First-principles data

Within GGA-PBEsol, V₂Bi₂₄O₄₁ [P222, no. 16] is found to have a density of 9.01 g cm⁻³ and a signed distance to the hull of all other phases (positive above) of 2 meV atom⁻¹.
Co₅Ta₃B₂ [P4/mbm, no. 127] was studied in r²SCAN, where its density equals 12.40 g cm⁻³, its signed distance to the hull of all other phases (positive above) equals 39 meV atom⁻¹, its E_coh equals 6.36 eV/atom and its Fermi-level density of states equals 0.26 per eV per atom.
Within r²SCAN, AlInO₃ [P6₃/mmc, no. 194] is found to have a density of 5.80 g cm⁻³, a signed distance to the hull of all other phases (positive above) of 32 meV atom⁻¹ and an E_coh of 5.45 eV/atom.
Bi₃Se₄Br [C2/m, no. 12] was studied in r2SCAN+rVV10, where its density equals 7.37 g cm⁻³, its signed distance to the hull of all other phases (positive above) equals 4 meV atom⁻¹ and its E_coh equals 3.00 eV/atom.
Within vdW-DF3-opt2, ZnMg₄O₅ [I4/m, no. 87] is found to have a density of 4.23 g cm⁻³ and a signed distance to the hull of all other phases (positive above) of 20 meV atom⁻¹.
Tl₇Tm [Fm3̄m, no. 225] was studied in r²SCAN, where its density equals 11.90 g cm⁻³, its signed distance to the hull of all other phases (positive above) equals 28 meV atom⁻¹ and its Fermi-level density of states equals 0.46 per eV per atom.
Ba2YTaO6 [I4/m] was studied in r²SCAN, where its density equals 7.04 g cm⁻³, its signed distance to the hull of all other phases (positive above) equals -86 meV atom⁻¹ and its E_coh equals 6.78 eV/atom.
Within r²SCAN, Na2Ga5Ge3 [P-4m2] is found to have a density of 4.97 g cm⁻³, a signed distance to the hull of all other phases (positive above) of 81 meV atom⁻¹, an E_coh of 2.89 eV/atom and a Fermi-level density of states of 0.23 per eV per atom.